Calculated properties

low-density amorphous InGaZnO4 (4.75 g/cm³), O atom (of those within 4 Å) whose 1s level changes most at an O vacancy (charge 0) by r2SCAN with half a core hole (remark: such values missed their lab check; a learned potential made the glass; some sites aren't minima in HSE06; some sites include a lasting rearrangement of the glass) => mean change in the oxygen K-edge X-ray absorption onset energy of the same atom on introducing the defect (5 sites coordinated to 2 In and 1 Ga) -0.37 eV, mean change in the oxygen K-edge X-ray absorption onset energy of the same atom on introducing the defect (5 sites coordinated to 2 In and 1 Zn) -0.52 eV, mean O K-edge threshold shift with respect to the defect-free structure at the same site, 6 sites bonded to 1 In, 1 Ga and 1 Zn -0.65 eV, ⟨ΔE_centroid⟩ (O K-edge XAS, same atom with defect minus without, mean over 32 sites) -0.11 eV, shift in the centre of gravity of the O K-edge absorption with respect to the same atom in the absence of the defect, minimum across 32 sites -0.53 eV, shift in the center of gravity of the O K-edge absorption spectrum relative to the same atom in the defect-free structure, highest value among 32 sites 0.46 eV
amorphous Ga-Zn oxide (Ga:Zn = 1:1), O atom (of a hydroxyl; neighbours Ga at 1.85 Å (which has 4 O), Ga at 1.88 Å (4 O); H at 1.028 Å; 1.03 Å from the defect) at interstitial H (charge +1; as a hydroxyl; nearest metals Ga at 2.4 Å, Ga at 2.5 Å, Ga at 2.5 Å, Zn at 2.6 Å and Zn at 2.7 Å) by r2SCAN with a full core hole (remark: such values missed their lab check; a learned potential made the glass) => shift in the O K-edge absorption threshold with respect to the same atom without the defect 2.56 eV, defect-induced shift of the same atom's O K-edge absorption centroid 1.43 eV
amorphous InZnO_x (In/Zn = 2/1), O atom (neighbours Zn at 1.92 Å (which has 4 O), In at 2.05 Å (5 O), In at 2.12 Å (5 O); 2.5 Å from the defect) at an O vacancy (charge +2; the missing O was bonded to 3 In and 1 Zn; nearest metals In at 2.3 Å, In at 2.5 Å, In at 2.6 Å, In at 2.8 Å and Zn at 2.9 Å) by r2SCAN with half a core hole (remark: such values missed their lab check; a learned potential made the glass; includes a lasting rearrangement of the glass) => shift in the O K-edge absorption threshold with respect to the same atom without the defect -0.27 eV, defect-induced shift of the same atom's O K-edge absorption centroid 0.04 eV
amorphous InZnO_x (In/Zn = 5/1), O atom (of a hydroxyl; neighbours In at 2.22 Å (which has 5 O), In at 2.26 Å (5 O), In at 2.27 Å (6 O); H at 1.002 Å; 1.0 Å from the defect) at interstitial H (charge +1; as a hydroxyl; nearest metals In at 2.5 Å, In at 2.6 Å, In at 2.7 Å, In at 2.8 Å and Zn at 2.9 Å) by r2SCAN with half a core hole (remark: such values missed their lab check; a learned potential made the glass) => shift in the O K-edge absorption threshold with respect to the same atom without the defect 1.60 eV, defect-induced shift of the same atom's O K-edge absorption centroid 1.84 eV
amorphous InZnO_x (In/Zn = 1/2), O atom (neighbours Zn at 2.00 Å (which has 4 O), Zn at 2.01 Å (4 O), Zn at 2.06 Å (4 O), In at 2.06 Å (4 O); 2.26 Å from the defect) at an O vacancy (charge +2; the missing O was bonded to 2 In and 2 Zn; nearest metals Zn at 2.2 Å, In at 2.5 Å, In at 2.6 Å, Zn at 2.7 Å and Zn at 3.1 Å) by LAK with a full core hole on r2SCAN geometries (remark: such values missed their lab check; a learned potential made the glass) => shift in the O K-edge absorption threshold with respect to the same atom without the defect -0.56 eV, defect-induced shift of the same atom's O K-edge absorption centroid -0.37 eV
amorphous phase of In-Ga-Zn-O with 1:1:2 cation stoichiometry, O atom (neighbours Ga at 1.83 Å (which has 4 O), Ga at 1.85 Å (4 O), Zn at 2.14 Å (4 O); 3.19 Å from the defect) at an O vacancy (charge 0; the missing O was bonded to 1 In and 2 Zn; nearest metals Zn at 1.9 Å, Zn at 2.0 Å, Ga at 2.7 Å, In at 2.7 Å and Zn at 3.5 Å) by r2SCAN with a full core hole (remark: such values missed their lab check; a learned potential made the glass) => shift in the O K-edge absorption threshold with respect to the same atom without the defect 0.43 eV, defect-induced shift of the same atom's O K-edge absorption centroid 0.20 eV
amorphous InGaO_x (In/Ga = 2/1), O atom (neighbours In at 2.08 Å (which has 5 O), In at 2.10 Å (6 O), In at 2.24 Å (6 O); 2.49 Å from the defect) at an O vacancy (charge 0; the missing O was bonded to 4 In; nearest metals In at 1.9 Å, In at 2.1 Å, In at 2.2 Å, In at 2.6 Å and In at 3.6 Å) by r2SCAN with half a core hole (remark: such values missed their lab check; a learned potential made the glass; it may ionize in a larger cell) => shift in the O K-edge absorption threshold with respect to the same atom without the defect -0.07 eV, defect-induced shift of the same atom's O K-edge absorption centroid -0.02 eV
amorphous InZnO_x (In/Zn = 1/1), O atom (of a hydroxyl; neighbours Zn at 1.98 Å (which has 4 O), In at 2.15 Å (5 O), Zn at 2.20 Å (4 O); H at 1.004 Å; 1.0 Å from the defect) at interstitial H (charge +1; as a hydroxyl; nearest metals Zn at 2.5 Å, Zn at 2.5 Å, In at 2.6 Å, Zn at 2.9 Å and Zn at 2.9 Å) by r2SCAN with half a core hole (remark: such values missed their lab check; a learned potential made the glass) => shift in the O K-edge absorption threshold with respect to the same atom without the defect 2.11 eV, defect-induced shift of the same atom's O K-edge absorption centroid 1.40 eV
amorphous phase of In-Ga-Zn-O with 2:3:1 cation stoichiometry, O atom (neighbours Ga at 1.82 Å (which has 3 O), Zn at 1.97 Å (4 O), In at 2.26 Å (6 O); 1.74 Å from the defect) at an O vacancy (charge 0; the missing O was bonded to 1 In, 1 Ga and 1 Zn; nearest metals Ga at 1.4 Å, Zn at 2.0 Å, In at 2.0 Å, In at 3.3 Å and Zn at 3.4 Å) by r2SCAN with a full core hole (remark: such values missed their lab check; a learned potential made the glass) => shift in the O K-edge absorption threshold with respect to the same atom without the defect 0.46 eV, defect-induced shift of the same atom's O K-edge absorption centroid 0.41 eV
amorphous InZnO_x (In/Zn = 1/3), O atom (neighbours Zn at 1.90 Å (which has 3 O), Zn at 2.01 Å (4 O), Zn at 2.02 Å (4 O), Zn at 2.04 Å (4 O); 2.41 Å from the defect) at an O vacancy (charge +2; the missing O was bonded to 4 Zn; nearest metals Zn at 1.9 Å, Zn at 2.1 Å, Zn at 2.4 Å, Zn at 2.9 Å and Zn at 2.9 Å) by LAK with a full core hole on r2SCAN geometries (remark: such values missed their lab check; a learned potential made the glass) => shift in the O K-edge absorption threshold with respect to the same atom without the defect 0.00 eV, defect-induced shift of the same atom's O K-edge absorption centroid -0.09 eV
amorphous GaZnO_x (Ga/Zn = 5/1), O atom (of a hydroxyl; neighbours Ga at 1.89 Å (which has 5 O), Ga at 1.90 Å (5 O); H at 1.004 Å; 1.0 Å from the defect) at interstitial H (charge +1; as a hydroxyl; nearest metals Zn at 2.4 Å, Ga at 2.6 Å, Ga at 2.6 Å, Zn at 2.8 Å and Zn at 2.8 Å) by r2SCAN with half a core hole (remark: such values missed their lab check; a learned potential made the glass) => shift in the O K-edge absorption threshold with respect to the same atom without the defect 1.83 eV, defect-induced shift of the same atom's O K-edge absorption centroid 1.49 eV
amorphous GaZnO_x (Ga/Zn = 1/5), O atom (of a hydroxyl; neighbours Zn at 2.02 Å (which has 4 O), Zn at 2.11 Å (5 O), Zn at 2.12 Å (4 O); H at 0.968 Å; 0.97 Å from the defect) at interstitial H (charge +1; as a hydroxyl; nearest metals Zn at 2.3 Å, Zn at 2.4 Å, Zn at 2.5 Å, Zn at 2.7 Å and Zn at 2.7 Å) by r2SCAN with half a core hole (remark: such values missed their lab check; a learned potential made the glass; includes a lasting rearrangement of the glass) => shift in the O K-edge absorption threshold with respect to the same atom without the defect 2.28 eV, defect-induced shift of the same atom's O K-edge absorption centroid 1.04 eV
amorphous phase of In-Ga-Zn-O with 3:2:1 cation stoichiometry, O atom (neighbours Ga at 1.91 Å (which has 5 O), Zn at 1.97 Å (4 O), Ga at 1.98 Å (4 O), In at 2.23 Å (6 O); 2.34 Å from the defect) at an O vacancy (charge 0; the missing O was bonded to 1 In, 2 Ga and 1 Zn; nearest metals In at 1.6 Å, Ga at 1.6 Å, Ga at 2.7 Å, Zn at 3.1 Å and Ga at 3.2 Å) by r2SCAN with a full core hole (remark: such values missed their lab check; a learned potential made the glass; the structure isn't a minimum in HSE06) => shift in the O K-edge absorption threshold with respect to the same atom without the defect -0.27 eV, defect-induced shift of the same atom's O K-edge absorption centroid -0.01 eV
amorphous phase of In-Ga-Zn-O with 1:3:2 cation stoichiometry, O atom (neighbours Ga at 1.83 Å (which has 4 O), Ga at 1.89 Å (4 O), Zn at 2.18 Å (5 O), In at 2.50 Å (6 O); 3.86 Å from the defect) at an O vacancy (charge +2; the missing O was bonded to 3 Ga; nearest metals Ga at 1.9 Å, Ga at 2.1 Å, Ga at 2.4 Å, Ga at 3.3 Å and Ga at 3.3 Å) by r2SCAN with a full core hole (remark: such values missed their lab check; a learned potential made the glass; includes a lasting rearrangement of the glass) => shift in the O K-edge absorption threshold with respect to the same atom without the defect -0.08 eV, defect-induced shift of the same atom's O K-edge absorption centroid -0.45 eV
amorphous phase of In-Ga-Zn-O with 2:1:3 cation stoichiometry, O atom (neighbours Zn at 2.00 Å (which has 4 O), Zn at 2.02 Å (4 O), Zn at 2.07 Å (4 O), In at 2.12 Å (4 O); 2.32 Å from the defect) at an O vacancy (charge +2; the missing O was bonded to 2 In and 1 Zn; nearest metals Zn at 2.1 Å, In at 2.4 Å, In at 2.8 Å, Zn at 3.1 Å and Zn at 3.1 Å) by LAK with a full core hole on r2SCAN geometries (remark: such values missed their lab check; a learned potential made the glass; includes a lasting rearrangement of the glass) => shift in the O K-edge absorption threshold with respect to the same atom without the defect 0.19 eV, defect-induced shift of the same atom's O K-edge absorption centroid -0.31 eV
amorphous InGaO_x (In/Ga = 1/5), O atom (of a hydroxyl; neighbours Ga at 1.88 Å (which has 4 O), In at 2.14 Å (6 O); H at 0.973 Å; 0.97 Å from the defect) at interstitial H (charge +1; as a hydroxyl; nearest metals Ga at 2.4 Å, Ga at 2.6 Å, In at 2.7 Å, Ga at 2.9 Å and Ga at 3.6 Å) by LAK with a full core hole on r2SCAN geometries (remark: such values missed their lab check; a learned potential made the glass) => shift in the O K-edge absorption threshold with respect to the same atom without the defect 1.64 eV, defect-induced shift of the same atom's O K-edge absorption centroid 0.71 eV
amorphous InZnO_x (In/Zn = 1/5), O atom (neighbours Zn at 1.94 Å (which has 4 O), Zn at 1.95 Å (4 O), Zn at 2.02 Å (4 O), In at 2.23 Å (6 O); 3.99 Å from the defect) at an O vacancy (charge 0; the missing O was bonded to 2 In and 2 Zn; nearest metals In at 1.2 Å, Zn at 2.0 Å, In at 2.5 Å, Zn at 2.7 Å and Zn at 3.6 Å) by LAK with a full core hole on r2SCAN geometries (remark: such values missed their lab check; a learned potential made the glass) => shift in the O K-edge absorption threshold with respect to the same atom without the defect -0.07 eV, defect-induced shift of the same atom's O K-edge absorption centroid 0.23 eV
amorphous phase of In-Ga-Zn-O with 1:3:6 cation stoichiometry, O atom (neighbours Ga at 1.90 Å (which has 4 O), Zn at 1.97 Å (4 O), Zn at 2.03 Å (3 O), In at 2.17 Å (5 O); 2.61 Å from the defect) at an O vacancy (charge 0; the missing O was bonded to 1 Ga and 3 Zn; nearest metals Ga at 1.6 Å, Zn at 1.7 Å, Zn at 1.8 Å, Zn at 2.7 Å and Zn at 3.0 Å) by r2SCAN with a full core hole (remark: such values missed their lab check; a learned potential made the glass) => shift in the O K-edge absorption threshold with respect to the same atom without the defect -0.11 eV, defect-induced shift of the same atom's O K-edge absorption centroid -0.03 eV
amorphous Ga2O3 (a-Ga2O3), O atom (neighbours Ga at 1.92 Å (which has 4 O), Ga at 2.00 Å (4 O), Ga at 2.01 Å (5 O), Ga at 2.34 Å (5 O); 2.07 Å from the defect) at an O vacancy (charge +2; the missing O was bonded to 3 Ga; nearest metals Ga at 1.7 Å, Ga at 2.1 Å, Ga at 2.8 Å, Ga at 3.1 Å and Ga at 3.6 Å) by r2SCAN with a full core hole (remark: such values missed their lab check; a learned potential made the glass; includes a lasting rearrangement of the glass) => shift in the O K-edge absorption threshold with respect to the same atom without the defect -0.41 eV, defect-induced shift of the same atom's O K-edge absorption centroid -0.51 eV
amorphous In-Ga oxide (In:Ga = 1:2), O atom (neighbours Ga at 1.86 Å (which has 4 O), Ga at 1.88 Å (4 O), In at 2.10 Å (6 O); 2.23 Å from the defect) at an O vacancy (charge 0; the missing O was bonded to 3 In and 1 Ga; nearest metals In at 1.7 Å, Ga at 2.1 Å, In at 2.3 Å, In at 2.4 Å and Ga at 3.0 Å) by r2SCAN with a full core hole (remark: such values missed their lab check; a learned potential made the glass) => shift in the O K-edge absorption threshold with respect to the same atom without the defect -0.24 eV, defect-induced shift of the same atom's O K-edge absorption centroid 0.00 eV
amorphous phase of In-Ga-Zn-O with 4:1:1 cation stoichiometry, O atom (neighbours Ga at 1.86 Å (which has 4 O), Zn at 2.02 Å (4 O), In at 2.24 Å (5 O), In at 2.43 Å (6 O); 2.14 Å from the defect) at an O vacancy (charge +2; the missing O was bonded to 2 In and 1 Ga; nearest metals In at 2.0 Å, Ga at 2.1 Å, In at 2.7 Å, Zn at 3.1 Å and Ga at 3.1 Å) by r2SCAN with a full core hole (remark: such values missed their lab check; a learned potential made the glass) => shift in the O K-edge absorption threshold with respect to the same atom without the defect 0.09 eV, defect-induced shift of the same atom's O K-edge absorption centroid -0.48 eV
amorphous phase of In-Ga-Zn-O with 4:2:3 cation stoichiometry, O atom (neighbours Ga at 1.83 Å (which has 4 O), Zn at 2.00 Å (4 O), In at 2.11 Å (5 O); 2.72 Å from the defect) at an O vacancy (charge 0; the missing O was bonded to 2 In and 2 Zn; nearest metals Zn at 1.8 Å, In at 1.9 Å, Zn at 2.1 Å, In at 2.4 Å and Ga at 3.4 Å) by r2SCAN with half a core hole (remark: such values missed their lab check; a learned potential made the glass) => shift in the O K-edge absorption threshold with respect to the same atom without the defect -0.41 eV, defect-induced shift of the same atom's O K-edge absorption centroid -0.25 eV
amorphous In-Ga-Zn oxide (In:Ga:Zn = 2:1:2), O atom (neighbours Ga at 1.82 Å (which has 4 O), Zn at 2.01 Å (4 O), In at 2.28 Å (5 O), In at 2.46 Å (6 O); 3.28 Å from the defect) at an O vacancy (charge +2; the missing O was bonded to 3 In; nearest metals In at 2.3 Å, In at 2.4 Å, In at 2.5 Å, Zn at 3.2 Å and In at 3.4 Å) by r2SCAN with half a core hole (remark: such values missed their lab check; a learned potential made the glass; includes a lasting rearrangement of the glass) => shift in the O K-edge absorption threshold with respect to the same atom without the defect 0.05 eV, defect-induced shift of the same atom's O K-edge absorption centroid -0.29 eV
amorphous GaZnO_x (Ga/Zn = 2/1), O atom (neighbours Ga at 1.84 Å (which has 4 O), Ga at 1.88 Å (3 O), Zn at 1.94 Å (4 O); 2.94 Å from the defect) at an O vacancy (charge 0; the missing O was bonded to 3 Ga; nearest metals Ga at 1.4 Å, Ga at 1.9 Å, Ga at 2.7 Å, Zn at 3.2 Å and Ga at 3.5 Å) by LAK with a full core hole on r2SCAN geometries (remark: such values missed their lab check; a learned potential made the glass) => shift in the O K-edge absorption threshold with respect to the same atom without the defect -0.40 eV, defect-induced shift of the same atom's O K-edge absorption centroid 0.06 eV